First-principles data

## LiBaBi (space group #198)
r²SCAN results
density: 5.35 g/cm³
cohesive energy: 2.89 eV/atom

## UCo2BeSi (space group #129), no spin
r²SCAN results
density: 9.96 g/cm³
cohesive energy: 4.94 eV/atom
states at Fermi level: 0.922 per eV per atom

## ZnRu2Se4S (space group #29)
r²SCAN results
density: 7.09 g/cm³
energy above competing phases: 62 meV/atom
cohesive energy: 3.97 eV/atom

## calcium metagermanate (space group #148)
r²SCAN results
density: 4.61 g/cm³
energy above competing phases: 83 meV/atom
cohesive energy: 5.35 eV/atom
observed: CaGeO3 (perovskite, Pnma): density 5.17 g/cm³

## iodine pentoxide (space group #14)
r2SCAN+rVV10 results
density: 5.30 g/cm³
energy above competing phases: -59 meV/atom
cohesive energy: 2.74 eV/atom
observed: density 4.98 g/cm³ (298 K)

## triiron aluminide (space group #225)
r²SCAN results
density: 6.67 g/cm³
cohesive energy: 4.54 eV/atom
states at Fermi level: 1.13 per eV per atom
observed: density 6.72 g/cm³

## CuNi(OH)6 (space group #1)
r2SCAN+U+rVV10 results
density: 3.95 g/cm³
energy above competing phases: 46 meV/atom

## K2CoF6 (space group #225)
r2SCAN+U results
density: 3.18 g/cm³
energy above competing phases: -77 meV/atom

## LaMgAl (space group #74)
r²SCAN results
density: 4.24 g/cm³
cohesive energy: 3.43 eV/atom
states at Fermi level: 0.48 per eV per atom

## Cs2Be2(SO4)3 (space group #44)
r²SCAN results
density: 2.90 g/cm³
energy above competing phases: 74 meV/atom
cohesive energy: 4.66 eV/atom

## LiLa2Co6 (space group #141)
GGA-PBE results
density: 7.67 g/cm³
energy above competing phases: 73 meV/atom
cohesive energy: 4.45 eV/atom
states at Fermi level: 1.42 per eV per atom

## strontium zinc oxide (space group #62)
r2SCAN+rVV10 results
density: 5.66 g/cm³
energy above competing phases: -14 meV/atom
cohesive energy: 4.71 eV/atom

## Heusler LaAu2In (space group Fm-3m)
r²SCAN results
density: 11.52 g/cm³
cohesive energy: 4.06 eV/atom
states at Fermi level: 0.44 per eV per atom

## KInI4 (space group #23)
r²SCAN results
density: 3.74 g/cm³
cohesive energy: 2.40 eV/atom

## Na2VSiO5 (space group #129)
r²SCAN results
density: 3.26 g/cm³
energy above competing phases: -6 meV/atom
cohesive energy: 5.48 eV/atom

## BeHF (space group #39)
r2SCAN+rVV10 results
density: 1.61 g/cm³
cohesive energy: 4.13 eV/atom